VS2 [R3m]; r²SCAN+rVV10; CBM effective mass: 1.90 mₑ